Calculated properties

[TM] lithium indium oxide in R-3m: E_f = -1.86 eV per atom
[HSE06 hybrid DFT] Zr4N3 in I4/mmm (remark: doubtful: it includes the strain energy of another functional's geometry): E_f = -1.61 eV per atom